Calculated properties

Within DFT (r2SCAN), the metal with the most spin at an O vacancy holding one H (charge 0; with one electron trapped on metals) in amorphous InGaZnO_x (In/Ga/Zn molar ratio 2/3/1) (remark: not checked against measurements; a learned potential made the glass; this method's Ga and In couplings were 30 to 70% too small in two measured radicals; the isotropic part lacks core polarization; such forms are almost never the stable ones; some sites may ionize in a larger cell; some sites aren't minima in HSE06) is found to have a mean ¹¹⁵In Fermi-contact coupling over 9 sites that are In of 3851 MHz, a minimum ¹¹⁵In a_iso across the 9 sites where that metal is indium of 1650 MHz, an A_iso(¹¹⁵In) (max. of 9 sites where that metal is In) of 7667 MHz and a 1σ scatter of the indium-115 isotropic hyperfine interaction over 9 sites where that metal is In of 2026 MHz.